Computed values

AgGa6Sn in Cmmm, chemically ordered, Cmmm | PBEsol | atomic volume 19 Å^3/atom
Y8C2BiPb3 in Amm2, (001) biaxial strain, ε = -0.8% | r2SCAN | atomic volume 26 Å^3/atom
Ta2PdNi3Al2 in P3m1 | r2SCAN | atomic volume 14 Å^3/atom
Mn2Co3NiAu2N in Fmm2, -1.5% biaxial strain in the (001) plane | PBEsol | atomic volume 11 Å^3/atom